First-principles data

Compound	Case	Method	Remark	Rice-Wang ΔW_sep per solute, most favorable free-surface site on either side of the fracture (< 0 embrittling) [eV]	Solute-induced change in work of separation, with the solute at its most stable site on either fracture surface [J/m2]
P at the Σ3 (112)[1-10] symmetric tilt grain boundary in bcc W	one solute atom per 0.74 nm²	r2SCAN	only its sign was checked against measurements	-3.20	-0.69